Compound & System & Method & Remark & Result \\
\hline
freestanding (-111)-oriented monoclinic ZrO$_{2}$ (P21/c) thin film with a thickness of 6 cation layers & with 2 H2O taken up on each face, doped with 1 Ge for Zr per 44 Å² cell, dopants in the middle layers & r2SCAN on r2SCAN+rVV10 geometries & not checked against measurements & Ge dissolution energy from rutile-phase GeO$_{2}$, with monoclinic ZrO$_{2}$ as by-product 1.101 eV per Ge \\
free-standing (001) slab of antipolar orthorhombic (Pbca) Hf$_{0.5}$Zr$_{0.5}$O$_{2}$ with 6 cation layers & indexed on a 10.0 × 5.2 × 5.1 Å cell, Hf and Zr in alternate planes, bare, doped with 1 Ge for Hf per 53 Å² cell, dopants in the second cation layer & r2SCAN+rVV10 & not checked against measurements & Ge dissolution energy from rutile-phase GeO$_{2}$, with monoclinic HfO$_{2}$ as by-product 0.417 eV per Ge; dopant-induced shift in the vacuum-level step ΔE$_{vac}$ (dopant side minus far side) 0.98 eV \\